Computed values

Compound; Symmetry; Method; Energy of formation [eV/atom]
tetragonal SnGaNaO4; I-4; MACE-MPA-0 (machine-learned potential); -1.82
Hg2CdTe3; Imm2; r²SCAN; -0.32
monoclinic K2NaCsI4; P2/m; MS-PBEl; -1.53
cubic In5Mg3Ir4; P-43m; LDA; -0.21